First-principles data

We ran rev-vdW-DF2 on Mg in place of one Co atom in the top plane of the ferromagnetic Co(0001) surface (magnesium relaxes away from the ideal site) and found that its Mg height above the topmost atoms of the clean surface is 0.83 Å, its shift of Mg from its lattice site is 0.83 Å, its d_min(Mg–Co) is 2.65 Å, its Bader effective charge of Mg is 1.34 e, its change in the slab's magnetic moment is -2.5 μB and its maximum host-atom displacement is 0.04 Å.
We ran transition-state theory on rev-vdW-DF2//r2SCAN+rVV10 (no better than guessing on published processes) on the initial uptake of HfCl4 after the inhibitor acetic acid (100 Pa; a full layer wherever it stays) on disordered RuO2 layer on Ru(0001), with 3.8 OH per nm² (a model of ruthenium's native oxide) versus amorphous SiO2 with 4.1 OH per nm² (gas-phase precursor at a pressure of 10 Pa) (remark: this method missed its lab check on sticking probabilities; first steps on ideal surfaces, not a film's selectivity; one patch of a glass that a learned potential made; the slab has a lower form; this approach missed its lab check on selectivity; uptake on SiO2 may be too low; uptake on oxidised Ru is rough) and found that its log₁₀ of the uptake selectivity ratio, oxidized Ru over SiO2, at 150 °C is 5.4.
When the 2-cation-layer free-standing (111) slab of cubic P-43m HfO2 (no adsorbates) is calculated with r2SCAN+rVV10 (remark: not checked against measurements; the film left that phase as it relaxed, and what it became depends on the search), the average Bader charge on the cations of cation plane 1, counting inwards from the surface (mean of the two sides) is 2.68 e.
When p-toluidine adsorbed on pristine TiN(100) (1.16 nm² supercell) is calculated with transition-state theory on optB88-vdW//r2SCAN+rVV10 (remark: not checked against measurements), the Arrhenius E_des for intact molecular desorption at 250 °C is 1.38 eV, the log10[k_des,mol (s⁻¹)] at 150 °C is 1.9, the log10[k_des,mol (s⁻¹)] at 250 °C is 5.1, the log10[k_des,mol (s⁻¹)] at 350 °C is 7.2 and the log10[k_des,mol (s⁻¹)] at 450 °C is 8.7.
We ran r2SCAN+rVV10 on a free-standing (0001) film of 8 cation layers cut from α (corundum, R-3c) Al2O3 (indexed on a 4.8 × 4.8 × 13.0 Å cell, with 1 × (3 O replaced by 2 N) on each face per 20 Å² cell) (remark: not checked against measurements; it may have no barrier to the lower form; only metastable; the k-mesh can miss a band edge) and found that its ionisation potential referenced to the higher of the two faces' vacuum levels is 6.83 eV, its lower of the two faces' vacuum levels minus the valence band edge energy is 5.61 eV, its higher-vacuum-level-side electron affinity is 4.09 eV, its electron affinity χ at the face with the lower vacuum level is 2.88 eV and its computed energy gap (counting any surface states) is 2.73 eV.
When a lattice N atom given an initial recoil energy in aluminum nitride (P6_3mc) (wurtzite, PKA bonded to 4 Al, 192-atom supercell at 0 K, launched toward a bonded neighbor about 3° off that bond axis, 3° from the direction to a bonded neighbor, 71° from the c axis, impact parameter 0.1 Å with the Al atom 1.9 Å ahead, single trajectory at a PKA energy of 39.1 eV) is calculated with HSE06 on r2SCAN geometries (remark: not checked against measurements), the stored energy of the relaxed damage is 11.56 eV.
When the recoil ejection of SiCl from the surface of Cl/Si0.5Ge0.5(100)-(2×1) at a coverage of 1 Cl per dimer atom (kick along the outward normal to the group SiCl as a whole, which has 1 Si-Si and 2 Si-Ge bonds to the surface and whose Si lies 2.05 Å below the highest atom, 1.22 nm² cell at 0 K, one trajectory after a recoil of 7.958 eV) is calculated with r2SCAN molecular dynamics, the PE gain (t = 125.78 fs) is 6.05 eV, the PE gain (t = 156.07 fs) is 6.19 eV and the PE gain (t = 190.86 fs) is 6.56 eV.
When a Ga atom (bonded to 4 O; 3.42 Å from the defect) at an O vacancy (charge +2; the missing O was bonded to 3 Ga; nearest metals Ga at 1.7 Å, Ga at 1.9 Å, Zn at 3.1 Å, Zn at 3.3 Å and Ga at 3.4 Å) in amorphous In-Ga-Zn oxide (In:Ga:Zn = 1:3:2) is calculated with r2SCAN meta-GGA (remark: such values missed their lab check; a learned potential made the glass; includes a lasting rearrangement of the glass), the quadrupole interaction constant C_Q of the ⁷¹Ga nucleus is -10.6 MHz and the electric field gradient asymmetry parameter is 0.86.
We ran RPBE//r2SCAN+rVV10 on the reaction Cu* + NbF5(g) → [1 Nb in Cu's place, with 3 F adsorbed]* + CuF2(g) at a top Cu atom (originally bonded to 3 O) on pristine CuO(111) surface (1.39 nm² surface cell) (remark: not checked against measurements; its electronic state is in doubt; r2SCAN+rVV10 distorts this crystal's cell) and found that its conversion energy ΔE_conv is 2.22 eV.
When H_i near the a-HfO2/a-Al2O3 interface (on the a-Al2O3 side, 0.3 Å from interface 2, bonds: 1 O at charge +1, 2 Hf at charge -1, Fermi level at the valence band maximum of a-HfO2, chemical potential from H2 molecules) is calculated with HISS (remark: one site in one model; not checked against measurements), the formation energy, charge state 0 is 2.52 eV.
We ran DFT (PBEsol) on the polar Pca2₁ phase of HfO2 with 3.12 cat.% Al and 3.12 cat.% Ta (fully relaxed, one Hf30AlTaO64 SQS, uniform shift-across (SA) switching path through Pbcm, O passing through the cation planes) (remark: not checked against measurements) and found that its polarization switching barrier is 163.6 meV per formula unit, its energy offset of the reversed-polarization state from the starting state, without dopant migration is -1.6 meV per formula unit and its Ps along c (ΔP/2) is 70.4 μC/cm².
When a near-interface Zn vacancy with added H in an amorphous HfO2/amorphous InGaZn4O7 stack (a-InGaZn4O7 side of interface 1, d = 2.2 Å) is calculated with TASK (remark: one site in one model; a metastable level in HSE06; the glass itself may hold the carrier; the passivant doesn't stay bonded at the defect; the defect moves or rebonds away from this site; includes a wider rearrangement of the stack; its depth differs with its charge; the same calculation in HSE06 missed its lab check), the trap energy ET − EV for the +1/-1 transition, with respect to the a-InGaZn4O7 valence band is 0.37 eV.
When the gas-phase reaction TaCl4(NSi2H6) → TaCl4 + NSi2H6 (NSi2H6: disilylamido) is calculated with a collision-limit estimate on PBE0-D3(BJ) (remark: not checked against measurements), the common logarithm of an upper bound on the high-pressure-limit rate constant in s⁻¹ at 200 °C is -19.6, the common logarithm of an upper bound on the high-pressure-limit rate constant in s⁻¹ at 300 °C is -12.7 and the common logarithm of an upper bound on the high-pressure-limit rate constant in s⁻¹ at 400 °C is -7.8.
We ran optB88-vdW//rev-vdW-DF2 on the reaction RuO(EtCp)* → Ru(EtCp)* + O* on Ru(0001) (remark: the same calculation in rev-vdW-DF2 missed its lab check) and found that its activation barrier relative to the adsorbed reactant is 0.17 eV.
We ran r2SCAN+rVV10 on Fe adatom on a free-standing 1T-PtSe2 monolayer containing a single top-layer Se vacancy (remark: not checked against measurements; an electronic state is unsure; from below, a trap on the path costs more to leave; assumes that the spin changes freely; leaving the opening costs more) and found that its activation energy for passing through the sheet from above, starting from the landing site is 1.81 eV and its ΔE‡ for upward passage through the sheet, relative to the landing site on the lower face is 0.60 eV.
We ran LAK ΔSCF on r2SCAN geometries on an O atom (neighbours Zn at 1.96 Å (which has 5 O), Zn at 2.05 Å (4 O), In at 2.16 Å (6 O), In at 2.24 Å (5 O)) in amorphous In-Ga-Zn-O (In:Ga:Zn = 5:1:6) (pristine, quenched model 1) (remark: not checked against measurements; a learned potential made the glass) and found that its O 1s BE shift vs. mean O BE of the defect-free film is -0.19 eV.